Calculated properties

Formula  Space group  Functional  Result  measured
aphthitalite (K3NaS2O8)  -  PBEsol  unit cell dimension a 5.668 Å; unit-cell edge length c 7.293 Å  a = 5.67, c = 7.34 Å
KBiO3  R-3c, rhombohedral  SevenNet-l3i5 (machine-learned potential)  V/N 15.5 Å3/atom  -